DFT-PBEsol predicts that a (001)-oriented surface of B20 GeRu in P213, no. 198 (7.2 Å thin film) has a workfunction of 4.70 eV.